Simulation summary

We ran PBEsol on TaNbO₅ (Pm) (remark: doubtful) and found that its effective mass of electrons is 0.54 m_e.

When Mg₂Al₂S₃Te₂ (P-3m1) is calculated with LDA, the effective mass of electrons is 0.31 m_e.

When 33R-SiC (at 8 GPa) is calculated with r2SCAN, the effective mass of electrons is 0.46 m_e. Measurements on SiC (alpha, wurtzite, P63mc) at ambient pressure find an electron mass of 0.6 m_e (300 K).

We ran PBEsol on FeAsO4 (C2) (remark: doubtful) and found that its effective mass of electrons is 4.51 m_e.

We ran LDA on monoclinic Y₂O₃ (C2/m) (at 5 GPa) and found that its effective mass of electrons is 1.09 m_e.

When In₃Ga₄AlAs₈ (Pm) is calculated with TASK, the effective mass of electrons is 0.07 m_e.

When ScB₄As₅ (I-4) is calculated with HSE06 (remark: doubtful), the effective mass of electrons is 0.87 m_e.

We ran r2SCAN on β-Li₃TaO₄ (at 5 GPa) and found that its effective mass of electrons is 1.54 m_e.